First-principles data

DD-r2SCANH with spin-orbit coupling run on GaGeLiS4 (I-4, tetragonal) finished: theoretical band gap = 4.5 eV
DD-r2SCANH with spin-orbit coupling run on CaCuScS3 (Cmcm) finished: excess of the least direct gap over the band gap by DD-r2SCANH = 0.20 eV
r²SCAN run on C4MoW3 (P-6m2, hexagonal) finished: volume = 10 Å³ per atom
r2SCAN+rVV10 run on RaPdH2 (P4/mmm) finished: formation energy = -0.5 eV per atom
r²SCAN run on CaCsLiS2 (I-4m2, tetragonal) finished: volume = 29 Å³ per atom
r²SCAN run on BiO3Zn (R3, rhombohedral) finished: volume = 13 Å³ per atom
GGA-PBEsol run on OsSTi (F-43m, cubic) finished: formation energy = -0.3 eV per atom
HSE run on KNa3BaP2 (R3m) finished: theoretical least direct gap = 1.52 eV